crystal, functional, remark, result
Fm-3m GeTe(111) on P-3m1 Ge2Sb2Te5(0001), r2SCAN+rVV10, -, separation work 0.487 J m-2; closest atomic contact across the interface 3.14 Å; interface dipole (ID) 0.196 eV
P4/mbm Hf3Si2(100) on P42/mnm MgF2(110), r2SCAN+rVV10, this method failed a lab check: work of separation, separation work 0.817 J m-2
"tetragonal indium(001)/tetragonal NbGa₃(001), coincidence cell 4", r2SCAN+rVV10, -, separation work 1.74 J m-2; closest atomic contact across the interface 2.78 Å; junction contact potential -0.294 eV
Fm-3m HfB12(100) on R-3m Sb2Te3(0001), r2SCAN+rVV10, this method failed a lab check: work of separation, separation work 0.921 J m-2
Fm-3m CoSi2(111) on I-42d MgGeP2(110), r2SCAN+rVV10, this method failed a lab check: work of separation, separation work 1.60 J m-2
cubic YRh₂(110)/orthorhombic Sr₂GeSe₄(100), r2SCAN+rVV10, this method failed a lab check: work of separation, separation work 2.02 J m-2
cubic PtAl(100)/hexagonal tungsten carbide (112̄0), r2SCAN+rVV10, -, separation work 3.11 J m-2; closest atomic contact across the interface 2.03 Å; junction contact potential -0.304 eV
rhombohedral boron suboxide (011̄2)/rhombohedral magnesium titanate (011̄2), r2SCAN+rVV10, -, separation work 2.84 J m-2; closest atomic contact across the interface 1.42 Å; interface dipole (ID) 1.66 eV